{"compound": "Ta2Sn2Se5S3", "system": "2D form", "method": "PET-MAD-S 1.6 (machine-learned potential)", "ΔE_mix vs. isostructural 2D TaSnS4 and 2D TaSnSe4 [meV atom⁻¹]": -6.093}